Q: What does DFT (r2SCAN) give for Mo1 O12 W3 (space group No. 107) (uniaxial ε_[110] = -2.4%, ε⊥ = 0) (remark: doubtful)?
A: The hole mass (harmonic mean over directions) is 1.566 m_e.

Q: What does DFT (PBE) give for Ga2 O5 Ti1 (space group No. 15) (+1.6% [010] uniaxial strain)?
A: The electron effective mass is 1.26 m_e.

Task: estimate the DFT (r2SCAN) result for Al1 As1 In7 P7 (space group No. 6) ((001) in-plane biaxial strain of +1.5%).
Answer: volume 25.9 Å³/atom

Q: What does PET-OMat-S (machine-learned potential) give for L10 CoNi?
A: The volume is 10.8 Å³/atom.

Task: estimate the DFT (PBEsol) result for Al2 La1 O6 Sc1 (space group No. 44).
Answer: electron effective mass 1.60 m_e

Task: estimate the DFT (PBEsol) result for S3 Se2 Zn5 (space group No. 160).
Answer: volume 20.5 Å³/atom

Task: estimate the SevenNet-0 (machine-learned potential) result for F4 Na1 Sc1 (space group No. 166).
Answer: formation energy -3.51 eV/atom

Task: estimate the LAK result for BaSrFeBiO6 (space group F-43m) (remark: not the ground state; doubtful).
Answer: density of states within about 0.2 eV of the Fermi level 0.172 states/eV per atom and spin polarisation near the Fermi level 31.07 %